Calculated properties

DD-RSH-CAM run on HfZrO4 (Cmmm), P on Hf's site (remark: this method missed its lab check) finished: maximum stable charge state, q_max = 1 e, lower limit of the stable charge states = -1 e
HSE06 run on 4H-carborundum, As-for-Si substitution, 2a site, CN = 4 (C), d_avg = 1.88 Å (remark: this method missed its lab check) finished: maximum stable charge state, q_max = 1 e, lower limit of the stable charge states = 0.00 e